formula; case; method; remark; result
gaseous LaCl2(OiPr)⁺; doublet, cation of: dichloro(isopropoxo)lanthanum; ωB97X-D3(BJ); -; zero point energy (ZPE) 2.665 eV
gaseous SnH2(CO)⁺; doublet, cation of: carbonyldihydridotin; ωB97X-D3(BJ); -; "zero point energy (ZPE) 0.532 eV; minimum harmonic frequency ω_min 196 cm⁻¹; maximum harmonic vibrational wavenumber 2351 cm⁻¹"
gaseous Co(tBu-dad)⁻; quintet, anion of: (1,4-di-tert-butyl-1,4-diazabutadiene)cobalt; ωB97X-D3(BJ); a ground state's spin is unsure; zero point energy (ZPE) 7.824 eV
gaseous MoOCl2⁻; doublet, anion of: dichlorooxomolybdenum; ωB97X-D3(BJ); -; zero point energy (ZPE) 0.135 eV
gaseous ReO3Cl⁺; doublet, cation of: chlorotrioxorhenium; ωB97X-D3(BJ); -; "zero point energy (ZPE) 0.283 eV; minimum harmonic frequency ω_min 174 cm⁻¹; maximum harmonic vibrational wavenumber 1124 cm⁻¹"
gaseous SnEtCl2⁺; singlet, cation of: dichloro(ethyl)tin; ωB97X-D3(BJ); -; zero point energy (ZPE) 1.856 eV
gaseous BCl2(OiPr); name: dichloro(isopropoxy)borane; ωB97X-D3(BJ); -; zero point energy (ZPE) 2.905 eV
gaseous BCl2(OH)⁺; doublet, cation of: dichloro(hydroxy)borane; ωB97X-D3(BJ); -; "zero point energy (ZPE) 0.563 eV; minimum harmonic frequency ω_min 257 cm⁻¹; maximum harmonic vibrational wavenumber 3816 cm⁻¹"
gaseous Mo(iPrCp)H; name: hydrido(isopropylcyclopentadienyl)molybdenum; ωB97X-D3(BJ); a ground state's spin is unsure; zero point energy (ZPE) 4.732 eV
gaseous SiCl2(AsH3); name: (arsine)dichlorosilicon; ωB97X-D3(BJ); -; "zero point energy (ZPE) 0.764 eV; minimum harmonic frequency ω_min 68 cm⁻¹; maximum harmonic vibrational wavenumber 2354 cm⁻¹"
gaseous VBr3⁻; quartet, anion of: vanadium tribromide; ωB97X-D3(BJ); -; zero point energy (ZPE) 0.061 eV
gaseous Ti(C5Me5)(OMe)2⁻; singlet, anion of: dimethoxo(pentamethylcyclopentadienyl)titanium; ωB97X-D3(BJ); "a ground state's spin is unsure; more diffuse functions might bind the anion more; the ion is at best metastable"; zero point energy (ZPE) 8.265 eV
gaseous ClF5; name: chlorine pentafluoride; ωB97X-D3(BJ); -; "zero point energy (ZPE) 0.391 eV; minimum harmonic frequency ω_min 292 cm⁻¹; maximum harmonic vibrational wavenumber 782 cm⁻¹"
gaseous Bi(vinyl)3⁻; doublet, anion of: trivinylbismuth; ωB97X-D3(BJ); the ion is at best metastable; zero point energy (ZPE) 3.301 eV
gaseous Hf(OiPr)3⁺; singlet, cation of: triisopropoxohafnium; ωB97X-D3(BJ); -; zero point energy (ZPE) 8.076 eV
gaseous ClF5⁺; doublet, cation of: chlorine pentafluoride; ωB97X-D3(BJ); -; "zero point energy (ZPE) 0.419 eV; minimum harmonic frequency ω_min 226 cm⁻¹; maximum harmonic vibrational wavenumber 861 cm⁻¹"